Calculated properties

Pb4Se2STe (space group Cm), under uniaxial strain of +1% in the [001] direction by DFT (PBEsol) → theoretical band gap 0.3 eV
AlGa3PN3 (space group Pm), under uniaxial strain of +1.6% in the [100] direction by HSE06 hybrid DFT → theoretical direct band gap 0.636 eV, energy relative to the unstrained structure 3.056 meV per atom, stress along the uniaxial loading direction (positive for tension) 4.691 GPa
Pd2CaSrO6 (space group Amm2) by r2SCAN meta-GGA → average distance from Sr to its 8 nearest neighbors 2.524 Å
RuSc5 (space group C2/m) by HSE06 hybrid DFT → ΔEf -0.3 eV atom⁻¹
Al4GeO8 (space group C2/m) by r2SCAN meta-GGA → static k value 8
NiInF6 (space group R-3) by DFT (PBEsol) (remark: doubtful) → minimum optical phonon frequency ω_min at the Γ point (imaginary modes negative) -53.62 cm-1
ZnCd2PbSe4 (space group Pm), (001) biaxial strain, ε = -1.2% by HSE06 hybrid DFT → minimum optical phonon frequency ω_min at the Γ point (imaginary modes negative) 22.00 cm-1
GeSi5 (space group P3m1) by DFT (PBEsol) → shear sound speed (polycrystalline) 4.577 km s⁻¹, θD from the mean sound velocity 551.6 K
SrTiF6 (space group R-3) by DFT (PBEsol) → static k value 6
IrNb5 (space group Cmmm), constrained to the V5Ir lattice by HSE06 hybrid DFT → minimum optical phonon frequency ω_min at the Γ point (imaginary modes negative) 170.2 cm-1
AlNi2 (space group Cmc2_1), pressure: 2.5 GPa by r2SCAN-L → DOS near EF (about ±0.2 eV) 0.740 states/eV per atom
Ba2Zn2SiPb (space group P-6m2) by DFT (PBEsol) → DOS near EF (about ±0.2 eV) 0.367 states/eV per atom, modulus of rigidity (Hill average) 26.16 GPa, VRH Young's modulus 64.98 GPa, elastic tensor component C11 86.06 GPa, elastic tensor component C12 30.22 GPa, elastic tensor component C13 23.87 GPa
Al2PSb (space group I-42d) by DFT (PBEsol) → cell volume per atom 24 Å³/atom
ZnHgSSe (space group P6_3mc) by HSE06 hybrid DFT (remark: without LO-TO splitting) → highest Γ-point phonon frequency 323 cm-1
Ga3InTe3S (space group P3m1), (0001) biaxial strain, ε = +1% by SCAN+rVV10 (remark: doubtful: the cell isn't fully relaxed) → energy relative to the unstrained structure 1.415 meV per atom, average of the two in-plane principal stresses (tension taken as positive) 0.912 GPa
TiWNbC3 (space group P3m1), constrained to the NbWSiC3 lattice by PET-MAD-S 1.6 (machine-learned potential) (remark: without LO-TO splitting) → highest Γ-point phonon frequency 763 cm-1
AlPdSb (space group F-43m), constrained to the NiAlSb lattice by r2SCAN meta-GGA → minimum optical phonon frequency ω_min at the Γ point (imaginary modes negative) 220.7 cm-1
Ga3InSb4 (space group Cm) by r2SCAN meta-GGA → average of the 4 shortest interatomic distances from the Ga site 2.672 Å
InScN2 (space group I4_1/amd) by r2SCAN meta-GGA → hole eff. mass (directional harmonic avg.) 0.566 mₑ
Sn2Cu4Se3STe2 (space group P1) by optPBE-vdW → ΔEf -0.2 eV atom⁻¹
ZnNiCoTi (space group F222) by DFT (PBEsol) → cell volume per atom 12 Å³/atom
In3AlP3Sb (space group Pm), under uniaxial strain of +2.4% in the [100] direction by r2SCAN meta-GGA → unit-cell parameter a 6.088 Å, b-axis lattice constant 4.164 Å, c lattice constant 8.391 Å, ρ 4.576 g/cc, mean nearest-neighbour distance 2.514 Å, minimum first-shell distance around In 2.563 Å
SrRhSn (space group P4/nmm), +3% uniaxial strain along [110] by HSE06 hybrid DFT → cell volume per atom 26 Å³/atom
Al3InSb4 (space group Pmm2), under uniaxial strain of +0.8% in the [100] direction by PBE0 → theoretical direct band gap 2.284 eV
ilmenite-type lithium metaniobate (space group R-3), (11-20) biaxial strain, ε = +2% by HSE06 hybrid DFT → theoretical band gap 5.5 eV [expt.: unstrained LiNbO3 (R3c): band gap = 4.0 eV (approximate value)]
GaCuCl4 (space group I-4), (001)-plane biaxial strain: +2%, cell clamped out of plane by r2SCAN meta-GGA → minimum optical phonon frequency ω_min at the Γ point (imaginary modes negative) 53.74 cm-1, average ε∞ 3.051, orientationally averaged refractive index in the long-wavelength limit 1.747, Δn (ne − no) 0.067
WMoNaK3O8 (space group P3m1), under uniaxial strain of +1% in the [11-20] direction, other dimensions fixed by r2SCAN meta-GGA → theoretical band gap 5.0 eV
CdHf2N (space group Cmcm) by DFT (PBEsol) → DOS near EF (about ±0.2 eV) 0.434 states/eV per atom, modulus of rigidity (Hill average) 85.43 GPa, VRH Young's modulus 214.8 GPa, νH 0.257, longitudinal acoustic velocity (polycrystalline average) 4.567 km s⁻¹, shear sound speed (polycrystalline) 2.611 km s⁻¹
AgPd3ZrHf (space group Imm2) by AM05 → ΔEf -0.7 eV atom⁻¹
ZnAgY (space group P-6m2) by PET-OMAD-S (machine-learned potential) → modulus of rigidity (Hill average) 25.40 GPa, VRH Young's modulus 68.03 GPa, elastic tensor component C11 135.2 GPa, elastic tensor component C12 69.70 GPa, elastic tensor component C13 49.18 GPa, elastic tensor component C33 72.51 GPa
Mo2Si3C5 (space group R3m) by PBEsol+DMFT → max. long-lived d moment (PM state) 0.231 Bohr magnetons, maximum instantaneous local moment of a d shell 1.742 Bohr magnetons, quasiparticle mass enhancement factor m*/mb 1.170
SrBaSi4 (space group Immm) by PET-OMat-S (machine-learned potential) (remark: without LO-TO splitting) → highest Γ-point phonon frequency 401 cm-1